DFT results

| formula | space group | case | experimental value | method | remark | result |
|---|---|---|---|---|---|---|
| PoBiBr | P3m1 | +3% uniaxial strain along [11-20] | - | rev-vdW-DF2 | - | onset energy of strong light absorption (abs. coeff. 10/μm) 1.524 eV; R at 589 nm 48.97 %; refractive index at 589 nm 4.938; imaginary part of the refractive index at 589 nm 1.857; refractive index at 193 nm 0.747; imaginary part of the refractive index at 193 nm 0.822 |
| Ni₈Mg | I4/mmm | - | - | DFT (r2SCAN) | - | elastic stiffness coefficient c13 142.3 GPa; elastic stiffness coefficient c33 254.7 GPa; elastic stiffness coefficient c44 129.6 GPa; largest on-site spin moment 0.669 μB; Poisson's ratio (Voigt–Reuss–Hill average) 0.282; longitudinal wave velocity of the polycrystalline aggregate 6.018 km s⁻¹ |
| Na₂GeI₄ | I4/mmm | - | - | GW (G0W0 from HSE06) | - | computed direct band gap 1.553 eV |
| LuNiPb | P6₃mc | - | - | PET-OMat-S (machine-learned potential) | - | lowest ω_opt(Γ) (< 0 if imaginary) 78.24 1/cm |
| Ba2AuAg3Pb4 | P-4m2 | - | - | BEEF-vdW | - | DOS near E_F (about ±0.2 eV) 0.542 states/eV per atom |
| PbLaN | P4/nmm | - | - | SG4 | without LO-TO splitting | top zone-centre optical mode 461 1/cm |
| ZrSn₂Se₃S₃ | R3 | - | - | rev-vdW-DF2 | doubtful: the gap is so narrow that the bands may be inverted | conduction-band effective mass 0.56 m_0 |
| NaTaO₃ (sodium tantalate) | Pm3̄m | on the lattice of NaUO3 | unstrained NaTaO3 (Pnma): band gap = 3.91 eV | DFT (r2SCAN) | - | computed band gap 2.09 eV |